Calculated properties

At the DFT-r2SCAN level, RaCaScSbO₆ in F-43m shows a me* of 0.57 m_e.

According to GAM, PdZn₃ in C2/m has an electronic density of states near the Fermi level (within about 0.4 eV) of 0.279 states/eV per atom.